DFT results

HISS run on dangling bond on a Ge atom back-bonded to two Ge and one Si, near the interface between SiO2 and unstrained Si0.25Ge0.75(001), 0.5 Å into the Si0.25Ge0.75 from interface 2, total charge +1, reaction: Ge-H → bare Ge + H in a nearby bond (remark: one path at one site in one model; the products have a lower arrangement; the same calculation in HSE06 missed its lab check) finished: energy of the final state relative to the neutral passivated site alone and a hole at the valence edge of Si0.25Ge0.75 = 1.94 eV